Calculated properties

Compound & Symmetry & Case & Method & Result & experiment \\
\hline
hcp Re & P63/mmc & at 2.5 GPa & r²SCAN & N(E) within ~0.2 eV of EF 0.796 states/eV per atom; average electron speed at the Fermi level 5.763 10⁵ m/s; melting point 2950 K & Re (ε, P63/mmc) at ambient pressure: melting point 3453 K \\
monoclinic Nb4AsP3 & C2, No. 5 & - & vdW-DF-cx & N(E) within ~0.2 eV of EF 0.130 states/eV per atom & - \\